At the r²SCAN level, a freestanding 1.07-nm-thick (100)-oriented thin film of copper (#225) (6 atomic planes, ordered array of 7.8 H adatoms per nm² on the upper surface) shows an adsorption height of H relative to the highest film atom of 0.56 Å and a shortest H(ads)–Cu interatomic distance of 1.87 Å.
According to r²SCAN, a freestanding 1.9-nm-thick (110)-oriented thin film of ruthenium aluminide (#221) (9 atomic planes, ordered array of 7.9 H adatoms per nm² on the upper surface) has an adsorption height of H relative to the highest film atom of 0.97 Å, a shortest H(ads)–Ru interatomic distance of 1.82 Å and a shortest H(ads)–Al interatomic distance of 2.06 Å.
According to r²SCAN, a free-standing 1.84 nm thick (110) film of CuAl2 (I4/mcm) (17 atomic layers, both faces Al-terminated and cut 1.35 Å above the next Al layer, with 4.9 H atoms/nm² adsorbed in an ordered layer on the top face) has an adsorption height of H relative to the highest film atom of 1.03 Å and a shortest H(ads)–Al interatomic distance of 1.78 Å.
According to r²SCAN, a free-standing 1.75 nm thick (0001) film of MoP (P-6m2) (11 atomic layers, both faces Mo-terminated, with 5.5 H atoms/nm² adsorbed in an ordered layer on the top face) has an adsorption height of H relative to the highest film atom of 0.77 Å and a shortest H(ads)–Mo interatomic distance of 2.02 Å.
According to r²SCAN, a freestanding 0.71-nm-thick (111)-oriented thin film of scandium trialuminide (#221) (3 atomic planes, ordered array of 3.5 H adatoms per nm² on the upper surface) has an adsorption height of H relative to the highest film atom of 0.90 Å, a shortest H(ads)–Al interatomic distance of 1.88 Å and a shortest H(ads)–Sc interatomic distance of 2.03 Å.
At the r²SCAN level, a freestanding 0.68-nm-thick (110)-oriented thin film of molybdenum disilicide (#139) (3 atomic planes, ordered array of 5.6 H adatoms per nm² on the upper surface) shows an adsorption height of H relative to the highest film atom of 1.68 Å and a shortest H(ads)–Mo interatomic distance of 1.75 Å.
At the r²SCAN level, a free-standing 0.67 nm thick (110) film of Rh (Fm-3m) (5 atomic layers, with 9.8 H atoms/nm² adsorbed in an ordered layer on the top face) (remark: magnetic here, unlike the bulk, perhaps spuriously) shows an adsorption height of H relative to the highest film atom of 0.47 Å and a shortest H(ads)–Rh interatomic distance of 1.82 Å.
According to r²SCAN, a freestanding 0.73-nm-thick (111)-oriented thin film of molybdenum (#229) (8 atomic planes, ordered array of 5.8 H adatoms per nm² on the upper surface) has an adsorption height of H relative to the highest film atom of 0.95 Å and a shortest H(ads)–Mo interatomic distance of 1.85 Å.